Simulation summary

Within HSE06+rVV10 on r2SCAN+rVV10 geometries, single bismuth adatom on suspended monolayer MoTe2 (1H polytype) without defects (remark: the same calculation in r2SCAN+rVV10 missed its lab check) is found to have an E_ads at the most favorable site, referenced to the isolated atom, positive for binding of 0.47 eV and a transition-state energy relative to the isolated atom, for passage through the sheet of 2.24 eV.
CH2NH* dissociation into CH2* and NH* on Ru(10-11) was studied in rev-vdW-DF2, where its breaking C-N bond distance at the TS equals 1.96 Å, its imaginary frequency of the transition state (magnitude, rigid slab) equals 536 1/cm, its transition-state net Bader charge of the adsorbate equals -0.69 e and its zero-point vibrational energy correction to the forward reaction barrier equals -0.06 eV.
Within HSE06 on r2SCAN geometries, an O atom (bonded to 1 In, 1 Ga and 1 Zn at 1.81 to 2.09 Å) in low-density amorphous InGaZnO4 (4.75 g/cm³) (quenched structure 4, no defects) (remark: such values missed their lab check; a learned potential made the glass) is found to have a ¹⁷O quadrupolar coupling constant C_Q of 3.97 MHz.
Within CCSD(T)//PBE0-D3(BJ), the gas-phase reaction Ir(iPr-amd)(C2H4)2 + NH3 → Ir(NH2)(C2H4)2 + HiPr-amd (iPr-amd: N,N'-diisopropylacetamidinato) (remark: not checked against measurements; the saddle lies below the separated products; the barrier from the reactants' complex may be much higher) is found to have a ΔH‡ (298 K), one step, relative to separated reactants of 9.1 kJ mol⁻¹.
Within rev-vdW-DF2, the surface reaction O2(ad) → 2 O(ad) on Rh(111) with coadsorbed CH2CHCH2 (3.0 nm⁻²) (surface cell area 1.01 nm²) is found to have a TS bond distance of the cleaving O–O bond of 1.63 Å, an imaginary frequency of the transition state (magnitude, rigid slab) of 380 1/cm, a transition-state net Bader charge of the adsorbate of -0.96 e and a zero-point vibrational energy correction to the forward reaction barrier of -0.03 eV.
wurtzite-structure ZnO with 50% of its cation sites occupied by Mg (unstressed, disorder represented by a single Zn24Mg24O48 quasirandom cell) was studied in DFT (LDA) (remark: not checked against measurements), where its cell length a equals 3.215 Å and its c lattice parameter equals 5.093 Å.
Within r2SCAN+rVV10, aluminum- and yttrium-doped Pca2_1 HfO2 with the two dopants on 6.25% and 6.25% of the cation sites respectively and 3.12% of the O sites vacant for charge compensation (at zero stress, single quasirandom Hf28Al2Y2O62 supercell without domain walls, tensor axes: 1 long axis, 3 along P (P = 0 in fluorite)) (remark: not checked against measurements; the polar phase is strongly distorted) is found to have an elastic tensor component C44 of 63 GPa, an elastic tensor component C55 of 14 GPa and an elastic tensor component C66 of 74 GPa.
the gas-phase oxidative addition CoCl2 + NH3 → CoH(NH2)Cl2 was studied in PW6B95-D3(BJ) on a saddle from the learned potential OrbMol-v2 (remark: not checked against measurements; DFT didn't confirm this saddle), where its TS electronic energy relative to isolated reactants (doublet surface) equals 237.5 kJ mol⁻¹.
Within HSE06 ΔSCF, a Si atom (bonded to 1 H at 1.53 Å, 1 O at 1.75 Å and 3 Si at 2.34 to 2.53 Å; bonded to the added H; 2.3 Å into the Si from the interface) at a regular Si-Si bond with added H (charge -1; 1.6 Å into the Si from the interface) in a stack of Si(001) with an overlayer of SiO2 (model 2) (remark: atoms' shifts narrowly missed their lab check; one small model of the interface; the frozen core made Si's shifts 12% too large in test molecules) is found to have a ΔEB(Si 2p) referenced to the mean EB inside the Si without the defect of 0.04 eV.
The band of the S-C stretch of CH2 bonded to C and S (mixed with the skeletal bend at CH2 bonded to C and S; one mode per cell) at the reacting site after the step EtSH → SEt* + H* (EtSH dissociates at a bond to H) on clean Cu(111) (cell area 0.9 nm²) was studied in rev-vdW-DF2 (remark: the product may have lower forms), where its average length of the stretching bonds equals 1.866 Å.
Within DFT-r2SCAN, Ge-doped InGaZnO4 (R3m, 6.25% of In sites, 7.7×10²⁰ cm⁻³) (crystal with separate Ga and Zn layers, neutral dopants in a periodic supercell, undoped r2SCAN lattice parameters, without SOC) (remark: the same calculation in HSE06 missed its lab check) is found to have a Fermi level relative to the valence band maximum of 2.638 eV, a blue shift of the absorption edge of 0.897 eV, a m*_opt (electrons) of 0.396 m_0 and a bare plasma frequency ωp of 1.63 eV.
an adlayer of C6H6 on Si-terminated tetragonal MoSi2(112) (1.65 nm² cell) was studied in rev-vdW-DF2 (remark: at best metastable in rev-vdW-DF2), where its work function for an areal density of 2.4 adsorbates per nm² equals 4.31 eV and its q_Bader per adsorbate (average, 2.4 nm⁻²) equals -1.02 e.
Al(C2H5)3I(ads) → Al(C2H5)3(ads) + I(ads) on Al3Sc(111) with mixed Al/Sc termination was studied in harmonic transition-state theory on rev-vdW-DF2 (remark: this method missed its lab check on barriers), where its log10 of the forward rate constant in s⁻¹ at 200 °C equals 11.0, its log10 of the forward rate constant in s⁻¹ at 300 °C equals 11.2, its log10 of the forward rate constant in s⁻¹ at 400 °C equals 11.3 and its log10(k_rev/s⁻¹) at 300 °C, per site at unit coverages equals 7.8.
The hydrogen–arsenic complex (H_i–As_Si) in alpha-quartz silicon(IV) oxide [#154] (charge +1, spin 1/2, about C1 symmetry, nucleus: O with 1 Si at 1.66 Å and 1 As at 1.73 Å, 1.73 Å from the atom with the most spin) was studied in DFT-HSE06 (remark: this charge is never the stable one), where its Fermi contact hyperfine coupling a_iso of ¹⁷O equals -57.6 MHz, its ¹⁷O anisotropic hfi parameter (A∥ − a)/2 equals -38.0 MHz, its ¹⁷O nuclear quadrupole coupling e²Qq/h equals -7.43 MHz, its asymmetry parameter η equals 0.52, its net spin within the atom's Voronoi cell equals 0.205 electrons and its s-orbital spin population in the atom's PAW sphere equals 0.008 electrons.
Within DFT-r2SCAN, N trapped at a vacancy of Pt in PtAl2 [Fm-3m] (N next to 4 Al, including the vacancy's formation, N taken from NH3 with release of H2, removed Pt referred to the pure element) (remark: not checked against measurements) is found to have a heat of solution without zero-point correction of 3.35 eV and a heat of solution with zero-point correction of 2.90 eV.
Within r2SCAN + a Boltzmann size-effect model, Al2CuMg [Cmcm] ((111) top surface, current in that plane and perpendicular to [1-10], single crystal with fully diffuse surfaces) (remark: not checked against measurements; its bulk resistivity comes from a calculation that missed its lab check) is found to have a line resistivity at 295 K (5 nm CD, aspect ratio 1) of 27.1 μΩ·cm, a line resistivity at 295 K (10 nm CD, aspect ratio 1) of 16.2 μΩ·cm and a line resistivity at 295 K (20 nm CD, aspect ratio 1) of 10.7 μΩ·cm.
the reaction Cu(P(CH3)3)(acac)(g) + 3/2 [Al(N(CH3)2)3]2(g) + 7/2 H2(g) → CuAl2(s) + Al(N(CH3)2)2(acac)(g) + P(CH3)3(g) + 7 HN(CH3)2(g) (acac: acetylacetonate) was studied in optB88-vdW//rev-vdW-DF2 (remark: this method missed its lab check, putting depositions too far uphill), where its ΔE_elec of reaction equals 2.66 eV, its reaction free energy at 200 °C with each gas at 1 bar equals 0.07 eV, its reaction free energy at 300 °C with each gas at 1 bar equals -0.56 eV and its reaction free energy at 400 °C with each gas at 1 bar equals -1.16 eV.
Within r2SCAN+rVV10, a single Nb adatom on a pseudomorphic Nb overlayer one atomic layer thick on W(110) (remark: the added element's arrangement is assumed) is found to have a shortest adatom–Nb bond length at the saddle point of the hop with the lowest activation energy of 2.56 Å, a transition-state height above the clean surface's topmost atom, for the lowest-barrier hop of 2.06 Å, a Bader partial charge at the lowest-barrier hop's transition state of -0.07 e and an absolute Hirshfeld spin moment of the adatom at the saddle point of the easiest hop of 1.84 Bohr magnetons.
Within ωB97M-V/SMD//B3LYP-D4 with no outer waters, the aqueous equilibrium [WO4]²⁻ + H3PO4 + H2O ⇌ [WO2(HPO4)(OH)2(H2O)]²⁻ (ligand, in any protonation state: phosphate) (remark: not checked against measurements, and ωB97M-V/SMD's mean absolute error on binding constants is 8.1 log units) is found to have a log10(Keq) at T = 25 °C of 9.4 and a ΔG° of reaction at 25 °C of -53.6 kJ mol⁻¹.
Within DFT-r2SCAN, Mn_Al at the (0001) I1 stacking fault in aluminium nitride [#186] (charge state -1) is found to have a magnetic moment of the manganese atom on the lattice site closest to the fault of 4.24 Bohr magnetons and a magnetic moment of Mn far from the fault of 4.26 Bohr magnetons.
the reaction CF2BrI(g) + e⁻ → CFBrI⁺(g) + F(g) + 2e⁻ was studied in PBE0-D3(BJ)//ωB97X-D3(BJ), where its thermochemical reaction threshold ΔE(0 K) equals 12.49 eV.
Within r2SCAN+rVV10, one Kr atom in ZrO2 glass (one amorphous cell, at its Zr5O5 ring bottleneck, nearest atom 1.78 Å from the center in the gas-free matrix, minimum penetrant–matrix distance Kr–O 2.50 Å) (remark: a learned potential made the glass; bonds of the glass change; a lower path may be missing) is found to have a length of the diffusive jump over the energy barrier of 5.0 Å, a max. net displacement of a matrix atom in the diffusion jump of 2.2 Å, an ETS − E(shallower site) for that single hop at coarser settings of 0.69 eV and an energy barrier for that single jump from its lower-energy side at coarser settings of 4.13 eV.
Within r2SCAN+rVV10, a substrate-free HfO2 film with a thickness of 8 cation layers, cut parallel to the (100) plane of the polar Pca21 crystal (polar axis along c, clean surfaces) (remark: not checked against measurements) is found to have a mean Bader charge of the cations in cation layer 1, counted inward from the surface and averaged over the two faces of 2.58 e, a mean Bader charge of the cations in cation layer 2, counted inward from the surface and averaged over the two faces of 2.65 e, a mean Bader charge of the cations in cation layer 3, counted inward from the surface and averaged over the two faces of 2.66 e and a mean Bader charge of the cations in cation layer 4, counted inward from the surface and averaged over the two faces of 2.66 e.
Within DFT-HSE06, V_O + S near the interface of a-Al2O3 on a-InGaZnO4 (at a depth of 1.5 Å in amorphous InGaZnO4 from interface 1) (remark: one site in one model; a metastable level; this method missed its lab check) is found to have a trap energy ET − EV for the +1/0 transition, with respect to the a-InGaZnO4 valence band of 1.15 eV.
the interface between two B20 CoSi(001) slabs with 2.6 interfacial O atoms per nm² (written bottom/top, parallel close-packed rows) was studied in r2SCAN + Landauer transport (remark: this method missed its lab check on sharp joins of pure metals; an idealized interface; may not be converged; sensitive to the cell, as the crystal has few channels), where its resistance-area product equals 32.3 fΩ m², its average reflection probability R equals 68.0 % and its specific Landauer conductance (per unit area) equals 0.02106 ×10¹⁵ S/m².
Within optB88-vdW//rev-vdW-DF2, the reaction HCHO* → CH2* + O* on Co(0001) (remark: not checked against measurements) is found to have a surface reaction energy ΔE, each adsorbate in its own cell of -0.73 eV.
the aqueous species Cr(NH3)(H2O)5³⁺ (S = 3/2 state in an octahedral environment) was studied in B3LYP-D4/C-PCM with no outer waters, where its Cr–NH3 bond length equals 2.041 Å, its minimum Cr–O(H2O) bond distance equals 2.000 Å and its maximum Cr–O(water) bond length equals 2.026 Å.
Within harmonic transition-state theory on rev-vdW-DF2, the reaction CCCCC* → CCCC* + C* on Al/Ir-terminated IrAl(110) (remark: this method missed its lab check on barriers) is found to have a log10 of the forward rate constant in s⁻¹ at 200 °C of -8.7, a log10 of the forward rate constant in s⁻¹ at 300 °C of -5.0, a log10 of the forward rate constant in s⁻¹ at 400 °C of -2.3 and a log10(k_rev/s⁻¹) at 300 °C, per site at unit coverages of -1.0.
Ge(100) slab with N surface coverage of 12.5 atoms per square nanometre, built from the bare p(2×2) surface with buckled dimers (1.28 nm² surface cell) was studied in rev-vdW-DF2//r2SCAN+rVV10 (remark: a rebuilt layer, which a real surface needn't reach; r2SCAN+rVV10 missed its lab check on level shifts), where its vacuum-level shift ΔE_vac from the unmodified surface, with the slab-interior potential as reference equals 0.16 eV.
Within r2SCAN+rVV10, MoO2Cl2 adsorbed on a full inhibitor layer of pyrrole (bound by pyrrole + OH* → C4H4N* + H2O; 2.7 per nm²), less one molecule per cell, on amorphous Al2O3 with 7.2 OH/nm² (1.11 nm² supercell) (remark: one patch of a glass that a learned potential made; the slab has a lower form) is found to have a nearest-neighbor distance from the molecule's O to surface H of 2.07 Å, a d_min(Mo_molecule–C_inhibitor) of 2.45 Å, a nearest-neighbor distance from the molecule's O to surface Al of 1.95 Å, a vertical position of the precursor's Mo atom relative to the topmost non-hydrogen atom of the unperturbed layer, positive above of -0.3 Å and a q_Bader of the adsorbed molecule of -0.42 e.
the reaction C2F5CN(g) + e⁻ → CF2CN⁻(g) + CF3⁺(g) + e⁻ (parent molecule: pentafluoropropionitrile) was studied in ωB97M-V//ωB97X-D3(BJ) (remark: not checked against measurements), where its thermochemical reaction threshold ΔE(0 K) equals 10.67 eV.
Within HSE06 ΔSCF on r2SCAN+rVV10 geometries, a C atom (bonded to 3 H and C) of intact adsorbed EtOH on clean Si(100)-p(2×2) surface with asymmetric dimers (coverage = 0.85/nm2) is found to have a C 1s BE (vs. E_vac of the adsorbate-free surface, one-point calibration to experiment) of 291.03 eV.